Simulation summary

crystal	space group	system	method	phonon contribution to the basal-plane electrical resistivity at 300 K [micro-ohm cm]	phonon-limited resistivity along the c axis at 300 K [micro-ohm cm]	λ_e-ph	electron mean free path (EMFP) at 300 K [nm]
Mg3ZrIr4	P4/mmm	on the lattice of Mg3TaIr4	DFT-PBEsol	4.691	3.973	0.147	26.50